First-principles data

non-crystalline SiO₂ with 4.1 surface OH groups per square nanometer, reaction O-H* + Hf(MeCp)2Me(OMe) → O-Hf(MeCp)2(OMe)* + CH4 (Hf(MeCp)2Me(OMe) = methoxo(methyl)bis(methylcyclopentadienyl)hafnium) at a full inhibitor layer of (dimethylamino)trimethylsilane (bound by SiMe3(NMe2) + H* → SiC3H9* + C2H7N; 2.8 per nm²), less one molecule per cell,, 1.45 nm² cell, gas at 10 Pa
functional: transition-state theory on HSE06-D3(BJ)//r2SCAN+rVV10
remark: not checked against measurements; one patch of a glass that a learned potential made; the slab has a lower form; with estimated vibrations
log10 of the site-normalized net reaction rate in s⁻¹ at 150 °C, with competing channels neglected: -9.0
log10 of the site-normalized net reaction rate in s⁻¹ at 250 °C, with competing channels neglected: -8.0
log10 of the site-normalized net reaction rate in s⁻¹ at 350 °C, with competing channels neglected: -7.3

bare TiN(100), reaction Mo(cht)(CO)3 → Mo(cht)(CO)2* + CO* (Mo(cht)(CO)3 = tricarbonyl(cycloheptatriene)molybdenum) at a full inhibitor layer of acetic acid (bound by AcOH → C2H3O2* + ½ H2; 5.6 per nm²), less one molecule per cell,, 1.78 nm² cell, gas at 10 Pa
functional: transition-state theory on optB88-vdW//r2SCAN+rVV10
remark: not checked against measurements; a higher saddle may lie on the way; from a constrained structure, not a true saddle; its electronic state is in doubt; the product can fall back, so it assumes a further step that takes 1 s; with estimated vibrations
log10 of the site-normalized net reaction rate in s⁻¹ at 150 °C, with competing channels neglected: -11.7
log10 of the site-normalized net reaction rate in s⁻¹ at 250 °C, with competing channels neglected: -12.3
log10 of the site-normalized net reaction rate in s⁻¹ at 350 °C, with competing channels neglected: -12.8

clean tungsten (110) surface, reaction Mo(NtBu)2(NMe2)2 → Mo(NtBu)2(NMe2)* + NMe2* (Mo(NtBu)2(NMe2)2 = bis(tert-butylimido)bis(dimethylamido)molybdenum) at a full inhibitor layer of 3-hexyne (bound by hexyne → C6H9* + ½ H2; 3.4 per nm²), less one molecule per cell,, 1.48 nm² cell, gas at 10 Pa
functional: transition-state theory on rev-vdW-DF2//r2SCAN+rVV10
remark: not checked against measurements; a higher saddle may lie on the way; a product has no bond to the surface, and might desorb; other bonds change too; the inhibitors move aside, over an unknown barrier; with estimated vibrations
log10 of the site-normalized net reaction rate in s⁻¹ at 150 °C, with competing channels neglected: -44.1
log10 of the site-normalized net reaction rate in s⁻¹ at 250 °C, with competing channels neglected: -36.9
log10 of the site-normalized net reaction rate in s⁻¹ at 350 °C, with competing channels neglected: -32.0

non-crystalline Al₂O₃ with 7.2 surface OH groups per square nanometer, reaction O-H* + Mo(PhEt)2 → O-Mo(PhEt)(PhEt·H)* (Mo(PhEt)2 = bis(ethylbenzene)molybdenum) at a full inhibitor layer of ethanol (bound by EtOH + OH* → C2H5O* + H2O; 5.4 per nm²), less one molecule per cell,, 1.11 nm² cell, gas at 10 Pa
functional: transition-state theory on r2SCAN+rVV10
remark: not checked against measurements; a spectator ligand has slipped on or left its metal; an unconfirmed saddle; crowded by its periodic images; one patch of a glass that a learned potential made; the product can fall back, so it assumes a further step that takes 1 s; the slab has a lower form; with estimated vibrations
log10 of the site-normalized net reaction rate in s⁻¹ at 150 °C, with competing channels neglected: -33.2
log10 of the site-normalized net reaction rate in s⁻¹ at 250 °C, with competing channels neglected: -30.0
log10 of the site-normalized net reaction rate in s⁻¹ at 350 °C, with competing channels neglected: -27.8

amorphous HfO2 with 6.7 OH per nm², reaction MoCl5 → MoCl4* + Cl* at a full inhibitor layer of acetylacetone (enol) (bound by Hacac + OH* → C5H7O2* + H2O; 3.3 per nm²), less one molecule per cell,, 1.19 nm² cell, gas at 10 Pa
functional: transition-state theory on rev-vdW-DF2//r2SCAN+rVV10
remark: not checked against measurements; from a constrained structure, not a true saddle; one patch of a glass that a learned potential made; other bonds change too; the product can fall back, so it assumes a further step that takes 1 s; the top may be a constrained point on the way into the layer; with estimated vibrations
log10 of the site-normalized net reaction rate in s⁻¹ at 250 °C, with competing channels neglected: -1.7
log10 of the site-normalized net reaction rate in s⁻¹ at 400 °C, with competing channels neglected: -4.3
log10 of the site-normalized net reaction rate in s⁻¹ at 550 °C, with competing channels neglected: -6.0

clean ruthenium (0001) surface, reaction Ru(tmm)(CO)3 → C7H5O3Ru* + H* (by C-H scission; Ru(tmm)(CO)3 = tricarbonyl(trimethylenemethane)ruthenium) at a full inhibitor layer of butylphosphonic acid (bound by BuPO3H2 → PC4H10O3* + ½ H2; 5.7 per nm²), less one molecule per cell,, 1.57 nm² cell, gas at 10 Pa
functional: transition-state theory on rev-vdW-DF2//r2SCAN+rVV10
remark: not checked against measurements; assumes that the H is carried off; from a constrained structure, not a true saddle; the reference layer relaxed to a lower form; the top may be a constrained point on the way into the layer; with estimated vibrations
log10 of the site-normalized net reaction rate in s⁻¹ at 150 °C, with competing channels neglected: -24.5
log10 of the site-normalized net reaction rate in s⁻¹ at 250 °C, with competing channels neglected: -20.1
log10 of the site-normalized net reaction rate in s⁻¹ at 350 °C, with competing channels neglected: -17.0

bare TiSi₂ (C54) (001), reaction C4H10O3P* → C4H9* + HO3P* at a full inhibitor layer of butylphosphonic acid (bound by BuPO3H2 → PC4H10O3* + H*; 3.8 per nm²), 1.57 nm² cell
functional: transition-state theory on optB88-vdW//r2SCAN+rVV10
remark: r2SCAN+rVV10 missed its lab check on layers' densities and losses; faster ways of decomposing weren't searched; the product can fall back, so it assumes a further step that takes 1 s; the products may lie far above their lowest places; the slab has a lower form; with estimated vibrations
log10 of the site-normalized net reaction rate in s⁻¹ at 150 °C, with competing channels neglected: -24.5
log10 of the site-normalized net reaction rate in s⁻¹ at 250 °C, with competing channels neglected: -19.8
log10 of the site-normalized net reaction rate in s⁻¹ at 350 °C, with competing channels neglected: -16.6
log10 of the site-normalized net reaction rate in s⁻¹ at 450 °C, with competing channels neglected: -14.3

non-crystalline Ta₂O₅ with 4.7 surface OH groups per square nanometer, reaction O-H* + HfCl4 → O-HfCl3* + HCl at a full inhibitor layer of bis(dimethylamino)dimethylsilane (bound by SiMe2(NMe2)2 + H* → SiC4H12N* + C2H7N; 3.1 per nm²), less one molecule per cell,, 1.27 nm² cell, gas at 10 Pa
functional: transition-state theory on ωB97M-V//r2SCAN+rVV10
remark: not checked against measurements; one patch of a glass that a learned potential made; other bonds change too; the slab has a lower form; with estimated vibrations
log10 of the site-normalized net reaction rate in s⁻¹ at 150 °C, with competing channels neglected: 3.4
log10 of the site-normalized net reaction rate in s⁻¹ at 250 °C, with competing channels neglected: 2.6
log10 of the site-normalized net reaction rate in s⁻¹ at 350 °C, with competing channels neglected: 2.1

hydroxylated monoclinic ZrO2(-111), with 4.5 bridging OH per nm², reaction Hf(MeCp)2Me2 → Hf(MeCp)2Me* + Me* (Hf(MeCp)2Me2 = dimethylbis(methylcyclopentadienyl)hafnium), 1.33 nm² cell, gas at 10 Pa
functional: transition-state theory on rev-vdW-DF2//r2SCAN+rVV10
remark: this method missed its lab check on sticking probabilities; the product can fall back, so it assumes a further step that takes 1 s; with estimated vibrations
log10 of the site-normalized net reaction rate in s⁻¹ at 150 °C, with competing channels neglected: -3.1
log10 of the site-normalized net reaction rate in s⁻¹ at 250 °C, with competing channels neglected: -5.4
log10 of the site-normalized net reaction rate in s⁻¹ at 350 °C, with competing channels neglected: -6.9
log10 of the site-normalized net reaction rate in s⁻¹ at 450 °C, with competing channels neglected: -8.0

amorphous Si3N4 with 4.3 NH2 and 4.3 NH per nm², reaction N-H* + WOCl4 → N-WCl4(OH)*, 1.16 nm² cell, gas at 10 Pa
functional: transition-state theory on ωB97M-V//r2SCAN+rVV10
remark: r2SCAN+rVV10 missed its lab check on sticking probabilities; includes a surface proton's move; its edge-sharing tetrahedra may be unusually reactive; one patch of a glass that a learned potential made; other bonds change too; the product can fall back, so it assumes a further step that takes 1 s; the slab has a lower form
log10 of the site-normalized net reaction rate in s⁻¹ at 150 °C, with competing channels neglected: -4.9
log10 of the site-normalized net reaction rate in s⁻¹ at 250 °C, with competing channels neglected: -3.9
log10 of the site-normalized net reaction rate in s⁻¹ at 350 °C, with competing channels neglected: -3.2
log10 of the site-normalized net reaction rate in s⁻¹ at 450 °C, with competing channels neglected: -3.7

clean copper (111) surface, reaction [C4H10O3P]* + Ru(tmm)(CO)3 → [C4H10O3P]Ru(tmm)(CO)2* + CO (Ru(tmm)(CO)3 = tricarbonyl(trimethylenemethane)ruthenium) at a full inhibitor layer of butylphosphonic acid (bound by BuPO3H2 → PC4H10O3* + ½ H2; 5.4 per nm²), 1.48 nm² cell, gas at 10 Pa
functional: transition-state theory on r2SCAN+rVV10
remark: not checked against measurements; from a constrained structure, not a true saddle; the final products' energy is unknown; with estimated vibrations
log10 of the site-normalized net reaction rate in s⁻¹ at 150 °C, with competing channels neglected: -64.6
log10 of the site-normalized net reaction rate in s⁻¹ at 250 °C, with competing channels neglected: -52.4
log10 of the site-normalized net reaction rate in s⁻¹ at 350 °C, with competing channels neglected: -44.1

clean molybdenum (110) surface, reaction [C4H9S]* + AlEt3 → Et* + [C4H9S]AlEt2 (AlEt3 = triethylaluminium) at a full inhibitor layer of butanethiol (bound by BuSH → C4H9S* + ½ H2; 5.9 per nm²), 1.54 nm² cell, gas at 10 Pa
functional: transition-state theory on optB88-vdW//r2SCAN+rVV10
remark: not checked against measurements; from a constrained structure, not a true saddle; the final products' energy is unknown; with estimated vibrations
log10 of the site-normalized net reaction rate in s⁻¹ at 150 °C, with competing channels neglected: -42.5
log10 of the site-normalized net reaction rate in s⁻¹ at 250 °C, with competing channels neglected: -35.0
log10 of the site-normalized net reaction rate in s⁻¹ at 350 °C, with competing channels neglected: -29.8